- ordered Mg0.8Zn0.2Se (space group Cmc2_1), temperature: 300: derived from AMSET without the carriers' screening of phonons (r2SCAN's bands fitted to HSE06's, with spin-orbit coupling), and from the phonons' Boltzmann equation (r2SCAN) figure of merit zT at 900 K and optimal hole doping, with κ_l scaled from its 300 K value 0.112